Relaxed structures from a DFT study of La on Hf's site near the interface of amorphous HfO2 on amorphous InGaZn4O7

They can include metastable forms and reference structures, such as a clean host or a free molecule. Learned potentials proposed many of the starting structures, and made any amorphous part.

A periodic cell (Ga11Hf39In11LaO157Zn44, charge -1), relaxed in HSE06:
263
Lattice="11 0 0 0 11 0 0 0 26.5684" pbc="T T T"
O 4.379 8.618 0.14
O 10.95 7.105 0.568
O 2.937 6.478 0.654
In 1.47 2.513 0.827
O 6.773 8.958 0.898
O 9.704 9.492 0.904
Zn 0.149 10.784 1.046
Zn 7.333 7.09 1.103
O 6.16 5.537 1.334
Zn 5.917 1.771 1.38
O 1.287 4.468 1.447
Zn 2.835 8.366 1.42
O 1.839 9.958 1.533
O 5.156 10.964 1.521
In 7.974 10.499 1.569
O 10.872 1.58 2.02
Zn 4.413 6.038 1.953
Zn 3.315 0.063 2.147
Zn 10.17 7.922 2.18
O 7.825 1.409 2.325
O 2.632 1.872 2.45
Zn 5.526 9.142 2.47
O 5.438 3.187 2.592
O 8.908 4.107 2.678
Zn 6.929 4.355 2.69
Ga 9.311 2.347 2.763
O 8.434 7.227 2.779
O 4.224 7.81 2.868
Zn 1.491 5.168 3.183
O 3.469 5.413 3.602
O 7.041 9.933 3.563
Zn 1.001 1.846 3.7
In 3.754 3.204 3.703
O 0.129 6.488 3.661
O 10.265 9.157 3.917
O 3.983 10.592 4.011
In 9.062 5.688 4.107
Zn 5.788 0.232 4.359
O 1.748 3.525 4.417
Zn 8.214 8.647 4.391
O 9.975 1.874 4.5
O 7.112 4.873 4.611
Ga 3.635 7.049 4.58
O 2.195 8.343 4.582
Zn 10.149 10.935 4.708
Ga 0.411 7.94 4.763
O 5.025 2.076 5.026
O 1.276 0.296 5.076
Ga 2.737 10.026 5.157
Zn 6.374 3.363 5.466
O 8.298 7.186 5.652
O 5.063 7.383 5.686
O 10.063 4.954 5.844
Zn 1.066 4.681 5.887
Zn 9.583 3.059 6.085
Zn 6.545 6.145 6.062
O 8.919 10.426 6.108
O 2.39 6.085 6.26
O 6.027 10.854 6.359
Ga 1.203 1.342 6.627
O 0.097 7.93 6.565
O 7.782 2.425 6.721
Zn 5.374 8.989 6.724
Zn 4.692 1.306 6.755
Ga 7.698 0.514 6.923
O 0.486 2.987 6.898
O 5.378 4.516 6.867
O 3.301 9.486 6.865
In 9.485 6.567 7.297
Zn 10.204 9.568 7.347
O 2.872 1.116 7.363
Zn 3.732 5.311 7.463
Zn 2.014 7.667 7.536
O 0.147 0.285 7.701
O 7.661 5.526 7.949
O 6.365 8.351 8.321
In 6.601 3.665 8.395
Ga 2.686 10.457 8.449
O 5.261 2.029 8.489
O 7.719 0.276 8.731
Zn 0.667 3.891 8.687
O 10.691 5.568 8.707
O 9.402 8.395 8.725
O 3.521 6.906 8.834
O 1.478 9.088 8.834
O 2.633 4.148 8.866
Zn 3.351 2.362 9.195
Ga 0.288 0.919 9.433
Zn 4.667 8.371 9.443
O 4.232 10.268 9.543
Zn 5.778 0.545 9.61
In 6.775 6.46 9.563
O 2.093 0.79 9.791
O 10.709 2.59 9.762
In 7.713 9.362 9.771
O 5.379 4.907 9.963
In 10.925 8.941 10.268
Zn 8.294 1.399 10.399
O 7.404 3.16 10.367
In 3.343 5.497 10.413
Ga 10.279 5.906 10.437
O 10.154 10.888 10.382
O 6.133 7.984 10.813
O 8.442 6.13 10.857
O 4.099 2.127 11.039
O 0.512 7.122 11.043
O 6.963 0.024 11.09
Zn 5.619 3.382 11.334
O 8.937 8.899 11.45
In 3.368 0.044 11.511
Zn 10.828 2.626 11.717
Zn 8.444 4.294 11.655
O 10.448 4.554 11.695
O 1.658 9.8 11.826
O 2.304 4.656 12.042
O 3.752 6.931 11.988
Zn 2.12 7.961 12.025
Zn 9.347 10.667 12.213
O 9.11 1.676 12.261
Zn 2.785 2.707 12.422
O 4.753 9.757 12.401
Zn 8.23 7.445 12.5
Ga 5.176 8 12.491
O 1.116 1.663 12.769
Zn 6.312 10.842 12.941
Zn 0.61 5.593 13.002
O 5.226 4.11 13.084
O 6.475 7.111 13.443
O 3.853 0.914 13.474
Zn 1.058 10.767 13.464
O 8.202 4.173 13.577
Zn 3.53 5.14 13.587
O 6.575 1.675 13.746
O 1.391 7.355 13.687
Ga 8.283 2.34 13.83
O 10.201 10.077 13.847
O 9.436 6.842 13.868
Zn 6.493 5.136 14.048
O 3.107 3.271 14.313
Zn 10.703 8.207 14.318
O 7.171 9.68 14.294
O 10.966 4.709 14.624
Hf 4.867 2.332 14.675
O 4.447 8.455 14.728
Zn 4.031 10.419 14.773
La 0.976 2.749 15.014
O 9.33 1.585 15.131
O 2.032 10.098 15.05
O 3.13 5.954 15.34
Hf 9.279 5.447 15.362
Hf 2.522 7.876 15.366
Hf 8.758 10.391 15.4
Hf 6.495 7.953 15.513
O 7.25 6.002 15.646
O 5.259 3.922 15.941
O 4.808 0.839 16.077
O 0.606 7.907 16.11
O 8.454 8.424 16.135
O 8.308 3.87 16.259
O 7.625 0.511 16.631
O 0.632 1.297 16.592
O 10.285 10.038 16.616
O 2.137 3.485 16.972
Hf 3.547 4.855 17.036
O 5.313 6.609 16.992
O 5.872 9.165 17.012
Hf 1.316 10.431 17.084
Hf 8.88 2.139 17.22
O 9.789 6.108 17.202
O 2.884 8.817 17.174
Hf 6.671 4.713 17.39
Hf 10.109 8.103 17.471
Hf 5.881 0.132 17.712
O 10.341 3.554 18.072
Hf 4.458 7.98 18.182
O 7.303 2.826 18.285
O 2.176 0.647 18.399
Hf 1.041 2.293 18.442
O 3.01 6.27 18.394
O 10.024 1.055 18.504
O 4.924 4.257 18.466
O 0.371 9.389 18.66
O 7.673 5.822 18.786
O 8.768 8.652 18.963
O 4.712 9.921 18.955
O 7.393 0.21 19.129
O 5.117 1.526 19.246
Hf 9.58 5.115 19.203
O 0.309 6.859 19.389
O 2.272 3.77 19.453
Hf 9.277 10.612 19.659
O 5.607 7.44 19.835
Hf 4.174 3.241 20.074
Hf 1.843 5.66 20.136
Hf 7.173 1.981 20.332
Hf 7.64 7.659 20.299
O 8.651 3.596 20.357
Hf 1.036 8.741 20.428
O 0.594 1.965 20.518
Hf 4.325 10.971 20.568
O 2.703 7.566 20.733
O 2.387 10.259 20.684
O 10.909 4.685 20.77
O 8.898 1.091 20.968
O 8.959 6.379 20.956
O 5.889 3.43 21.118
O 10.835 10.307 21.083
O 3.331 1.668 21.194
O 3.617 5.059 21.241
O 8.306 9.49 21.344
O 6.106 0.531 21.485
Hf 10.01 2.704 21.547
Hf 4.669 7.334 21.679
Hf 1.562 0.735 21.826
O 4.721 9.414 21.869
O 10.931 7.939 22.101
O 6.694 7.938 22.169
O 1.392 5.893 22.351
Hf 10.202 5.861 22.473
O 7.807 2.524 22.716
O 5.731 5.874 22.712
Hf 6.583 10.007 22.698
Hf 9.882 9.848 22.895
O 10.829 1.131 22.969
O 1.722 3.217 22.951
Hf 6.511 4.048 22.994
O 1.528 9.693 23.054
O 10.285 3.899 23.199
Hf 2.939 4.643 23.151
O 3.574 7.315 23.394
O 8.271 5.466 23.46
Hf 1.539 7.677 23.469
O 4.603 3.456 23.642
O 8.259 10.851 23.6
O 2.361 0.957 23.783
O 8.832 8.242 23.812
Hf 7.097 7.059 24.107
O 5.702 0.586 24.275
Hf 0.507 2.464 24.482
O 10.968 6.706 24.513
O 6.049 8.88 24.507
Hf 7.739 1.498 24.644
O 10.729 9.69 24.81
Hf 4.034 1.854 24.852
Zn 9.111 4.125 24.897
O 2.467 5.673 24.857
O 7.15 3.565 24.999
Hf 1.803 10.417 25.002
O 9.518 2.091 25.127
O 5.589 6.124 25.297
O 2.12 8.401 25.298
Hf 3.904 7.166 25.474
O 2.366 2.909 25.565
O 10.965 4.108 25.733
Hf 9.841 8.076 25.658
O 3.634 0.008 25.778
O 8.188 6.97 25.925
O 0.807 0.884 26.06
Hf 5.544 10.182 26.053
O 7.243 0.417 26.349
Zn 5.872 4.389 26.273
O 5.044 2.608 26.391
Hf 1.076 5.641 26.379

A periodic cell (Ga11Hf39In11LaO157Zn44, net moment 1 μB), relaxed in HSE06:
263
Lattice="11 0 0 0 11 0 0 0 26.5684" pbc="T T T"
O 4.373 8.64 0.163
O 10.943 7.126 0.552
O 2.941 6.499 0.674
In 1.462 2.512 0.862
O 6.771 8.968 0.902
O 9.71 9.505 0.86
Zn 7.343 7.102 1.11
Zn 0.166 10.783 1.059
O 6.168 5.55 1.327
Zn 5.912 1.792 1.419
O 1.298 4.475 1.476
Zn 2.851 8.374 1.478
O 1.851 9.966 1.546
O 5.163 10.984 1.517
In 7.983 10.501 1.573
O 10.869 1.579 2.024
Zn 4.422 6.033 1.976
Zn 3.323 0.073 2.168
Zn 10.166 7.926 2.178
O 7.824 1.422 2.298
O 2.631 1.873 2.475
Zn 5.537 9.144 2.494
O 5.409 3.227 2.582
O 8.902 4.113 2.68
Zn 6.923 4.367 2.702
Ga 9.307 2.353 2.769
O 8.435 7.238 2.779
O 4.24 7.806 2.888
Zn 1.489 5.169 3.219
O 3.468 5.415 3.616
O 0.123 6.496 3.647
O 7.057 9.944 3.561
Zn 0.996 1.845 3.722
In 3.75 3.211 3.731
O 10.273 9.165 3.901
O 3.999 10.577 4.006
In 9.054 5.697 4.115
Zn 5.797 0.231 4.372
O 1.744 3.526 4.435
Zn 8.224 8.67 4.43
O 9.972 1.871 4.501
O 7.107 4.867 4.622
Ga 3.636 7.04 4.606
O 2.201 8.341 4.591
Zn 10.156 10.933 4.72
Ga 0.412 7.942 4.753
O 5.031 2.071 5.026
O 1.285 0.293 5.086
Ga 2.751 10.025 5.161
Zn 6.379 3.356 5.487
O 8.291 7.18 5.657
O 5.069 7.373 5.699
O 10.058 4.95 5.845
Zn 1.059 4.677 5.912
Zn 9.582 3.056 6.096
Zn 6.54 6.133 6.083
O 8.91 10.392 6.096
O 2.397 6.075 6.265
O 6.035 10.848 6.357
O 0.087 7.905 6.548
Ga 1.199 1.34 6.64
O 7.787 2.41 6.729
Zn 5.386 8.985 6.724
Zn 4.694 1.296 6.759
Ga 7.706 0.498 6.926
O 0.482 2.986 6.91
O 5.368 4.496 6.886
O 3.341 9.503 6.862
In 9.477 6.555 7.307
Zn 10.228 9.55 7.34
O 2.869 1.117 7.375
Zn 3.721 5.286 7.489
Zn 1.999 7.637 7.53
O 0.098 0.304 7.685
O 7.644 5.509 7.964
O 6.365 8.33 8.326
In 6.595 3.641 8.41
Ga 2.692 10.448 8.443
O 5.259 2.009 8.492
O 7.702 0.254 8.734
Zn 0.638 3.864 8.713
O 10.665 5.54 8.72
O 9.41 8.376 8.71
O 1.448 9.098 8.746
O 3.499 6.88 8.848
O 2.608 4.133 8.891
Zn 3.335 2.346 9.201
Ga 0.259 0.894 9.429
Zn 4.654 8.34 9.421
Zn 5.773 0.54 9.633
In 6.766 6.426 9.59
O 4.221 10.241 9.571
In 7.723 9.33 9.742
O 2.064 0.761 9.789
O 10.654 2.557 9.773
O 5.362 4.881 10.011
In 10.957 8.926 10.246
Zn 8.325 1.374 10.385
O 7.391 3.115 10.387
In 3.314 5.484 10.442
O 10.107 10.86 10.365
Ga 10.283 5.891 10.458
O 6.086 7.953 10.809
O 8.436 6.079 10.877
O 4.099 2.069 11.016
O 0.529 7.103 11.01
O 6.977 10.987 11.102
Zn 5.588 3.333 11.341
O 8.921 8.827 11.43
In 3.346 10.965 11.502
Zn 10.821 2.592 11.732
Zn 8.449 4.234 11.653
O 10.448 4.519 11.698
O 1.582 9.727 11.699
O 3.703 6.896 12.044
O 2.333 4.554 12.068
Zn 2.031 7.904 12.142
Zn 9.26 10.601 12.178
O 9.113 1.619 12.306
Zn 2.789 2.609 12.458
Zn 8.268 7.375 12.507
Ga 5.175 7.923 12.482
O 4.736 9.694 12.501
O 1.097 1.657 12.776
Zn 6.322 10.84 12.931
O 5.218 4 13.147
Zn 0.635 5.341 13.075
Zn 0.939 10.742 13.338
O 3.94 0.921 13.398
O 6.508 7.044 13.414
O 8.212 4.126 13.59
Zn 3.514 5.013 13.614
O 6.64 1.62 13.844
O 1.317 7.087 13.752
O 10.109 9.975 13.823
Ga 8.346 2.3 13.886
O 9.437 6.738 13.921
Zn 6.509 5.101 14.007
Zn 10.701 8.13 14.289
O 2.331 9.531 14.286
O 7.111 9.632 14.31
O 3.04 3.157 14.415
O 10.918 4.388 14.64
Zn 4.145 10.289 14.582
Hf 4.869 2.276 14.688
O 4.521 8.253 14.792
O 9.422 1.569 15.229
La 1.009 2.45 15.213
O 1.368 0.129 15.264
Hf 9.293 5.303 15.343
O 3.142 5.828 15.348
Hf 2.55 7.737 15.332
Hf 8.719 10.374 15.364
Hf 6.481 7.89 15.502
O 7.247 5.949 15.643
O 4.749 0.718 16.038
O 5.187 3.841 16.026
O 0.632 8.129 16.128
O 8.458 8.425 16.11
O 8.213 3.807 16.274
O 7.51 0.545 16.515
O 10.185 10.124 16.69
O 5.319 6.567 17.033
O 5.89 9.116 17.044
Hf 1.26 10.207 17.034
O 1.951 3.548 17.056
Hf 3.478 4.791 17.067
O 9.813 6.118 17.147
O 2.886 8.875 17.079
Hf 8.679 2.094 17.272
Hf 6.605 4.75 17.387
Hf 10.007 8.106 17.443
Hf 5.822 0.095 17.661
O 1.687 0.956 17.797
O 10.267 3.619 18.063
Hf 4.445 7.961 18.177
O 2.967 6.31 18.346
O 10.069 1.158 18.406
O 7.205 2.907 18.355
O 4.861 4.289 18.519
Hf 0.858 2.52 18.655
O 0.246 9.427 18.711
O 7.662 5.871 18.776
O 8.706 8.693 18.921
O 4.64 9.936 18.927
O 7.465 0.327 18.991
O 5.059 1.524 19.23
Hf 9.525 5.166 19.239
O 0.303 6.912 19.426
O 2.253 3.822 19.537
Hf 9.323 10.641 19.593
O 5.588 7.485 19.829
Hf 4.173 3.273 20.119
Hf 1.83 5.729 20.169
Hf 7.162 2.001 20.325
Hf 7.621 7.716 20.308
O 8.63 3.637 20.371
Hf 1.013 8.777 20.444
O 2.323 10.379 20.477
O 0.554 2.007 20.596
Hf 4.313 10.986 20.561
O 2.709 7.634 20.698
O 10.889 4.71 20.775
O 8.909 1.112 20.903
O 8.948 6.437 20.962
O 5.882 3.428 21.148
O 10.829 10.362 21.093
O 3.306 1.674 21.197
O 3.64 5.147 21.241
O 8.309 9.525 21.289
O 6.121 0.531 21.433
Hf 9.925 2.735 21.636
Hf 4.657 7.358 21.681
Hf 1.548 0.725 21.851
O 4.664 9.458 21.884
O 10.916 8.005 22.112
O 6.663 8.005 22.168
O 1.387 5.96 22.338
Hf 10.198 5.906 22.493
O 7.865 2.564 22.692
O 5.76 5.903 22.689
Hf 6.526 10.058 22.734
Hf 9.821 9.881 22.864
O 10.825 1.166 22.988
O 1.759 3.319 23.02
Hf 6.54 4.087 23.001
O 1.673 9.731 22.97
O 10.294 3.952 23.233
Hf 2.981 4.743 23.175
O 3.552 7.266 23.384
O 8.27 5.503 23.456
Hf 1.521 7.735 23.479
O 8.232 10.897 23.574
O 4.621 3.512 23.658
O 2.342 1.021 23.783
O 8.792 8.294 23.809
Hf 7.081 7.091 24.108
O 5.705 0.601 24.236
Hf 0.543 2.496 24.501
O 10.946 6.731 24.488
O 6.004 8.892 24.514
Hf 7.743 1.519 24.681
O 10.794 9.649 24.705
Hf 4.043 1.904 24.859
Zn 9.132 4.15 24.928
O 2.453 5.695 24.897
O 7.174 3.59 24.986
Hf 1.832 10.455 24.982
O 9.527 2.108 25.125
O 5.577 6.136 25.282
O 2.151 8.442 25.279
Hf 3.895 7.191 25.498
O 2.39 2.905 25.624
Hf 9.836 8.101 25.648
O 3.645 0.039 25.756
O 10.978 4.113 25.763
O 8.187 6.99 25.912
O 0.809 0.877 26.05
Hf 5.539 10.195 26.077
O 7.268 0.394 26.324
Zn 5.89 4.412 26.276
O 5.112 2.602 26.371
Hf 1.084 5.647 26.425
